DFT results

Ca₃AuSn₃ in C2/m / r2SCAN / field gradient Vzz (Au) 17.8 ×10²¹ V/m² / field gradient's asymmetry (Au) 0.21 / quadrupole coupling size (Au) 235 MHz / highest NQR line (Au) 118 MHz
Li₃CuO₃ in P4₂/mnm, valence-band holes / HSE06 + spin-orbit coupling (remark: The holes are so heavy that they may hop rather than move in bands, which the calculation assumes) / Seebeck coefficient at 600 K (doping 1e+18 per cm³) 857 μV/K / Seebeck coefficient at 600 K (doping 1e+19 per cm³) 659 μV/K / Seebeck coefficient at 600 K (doping 1e+20 per cm³) 460 μV/K / Seebeck coefficient at 600 K (doping 1e+21 per cm³) 262 μV/K
K₃AuTe in Cmcm / r²SCAN+rVV10 / field gradient Vzz (Au) 1.73 ×10²¹ V/m² / field gradient's asymmetry (Au) 0.12 / quadrupole coupling size (Au) 22.9 MHz / highest NQR line (Au) 11.5 MHz
monoclinic gallium oxide, Zr–vacancy defect pair (Zr_Ga–V_O) / HSE06 (remark: at or just beyond a band edge in HSE06) / transition level above valence band (0/-1) 4.52 eV / transition level below conduction band (0/-1) -0.32 eV
HfGeO₄ (hafnium germanate) in I4₁/a, Al-for-Ge substitution, growth conditions giving the lowest defect formation energy / r²SCAN with HSE06 band edges / formation energy with Fermi level at valence band top (charge +3) 1.09 eV / formation energy with Fermi level at valence band top (charge 0) 1.87 eV / formation energy with Fermi level at valence band top (charge -1) 3.02 eV
hexagonal lanthanum oxide, interstitial In (Inᵢ) diffusion, 3+ charge state / HSE06 / migration barrier (within the (0 0 1) plane) 1.34 eV
TiNiPtGa in I4̄m2 / r²SCAN + spin-orbit coupling / magnetic anisotropy constant 0.41 MJ/m³ / magnetic anisotropy energy 0.14 meV per magnetic atom / magnetic anisotropy field 4.9 T / magnetic hardness parameter 3.40 / bound on the energy product 9 kJ/m³
KHg₂ScCl₈ in P1̄ / r²SCAN+rVV10 / field gradient Vzz (Hg) -44.5 ×10²¹ V/m² / field gradient's asymmetry (Hg) 0.35
Rb₈Br₄Cl₃ in C2/m / HSE06 / calculated least direct gap 0.88 eV
Bi₂SiO₅(110)/YScO₃(100) interface / r²SCAN+rVV10 with HSE06 band edges (remark: this method missed its lab check) / conduction offset (film less substrate) -2.26 eV
MnCo₂ZnN in P4/mmm / r²SCAN + spin-orbit coupling / orbital moments (spins along c, Mn) 0.019 μB / orbital moments (spins along c, Co) 0.041 μB / orbital moments (spins along c, Zn) -0.002 μB / orbital moments (spins along a, Mn) 0.013 μB
Mo3Be on amorphous SiO2 / r2SCAN (remark: a learned potential made the glass) / unrelaxed work of separation 1.721 J/m²
P4/mmm MnIr(110) on I41md TaP(001) / r²SCAN+rVV10 (remark: the work of separation and contact potential missed their lab checks) / work of separation 3.62 J/m² / contact potential 0.42 eV
Ca2IrCuAl in Imm2 / r2SCAN / field gradient Vzz (Ir) -22.2 ×10²¹ V/m² / field gradient's asymmetry (Ir) 0.66
Ba₂Sr₂As₂O in I4/mmm, valence-band holes / r²SCAN + spin-orbit coupling (remark: The undoped crystal's own electrons and holes change the coefficient by 10 μV/K or more up to 10¹⁸ per cm³ at 900 K, and the second set's often at heavier doping and lower temperature too. Those values hang on the gap, and on giving electrons and holes the same relaxation time. r2SCAN usually makes a gap too narrow. HSE06 gives these bands a gap of 1.07 eV) / highest power factor over relaxation time (with a coefficient of at least 100 microvolt per K, 600 K) 12 ×10¹⁰ W/(m K² s)
BaFe2CmO5 in P4/mmm / r²SCAN + spin-orbit coupling / magnetic anisotropy constant 0.47 MJ/m³ / magnetic anisotropy energy 0.12 meV per magnetic atom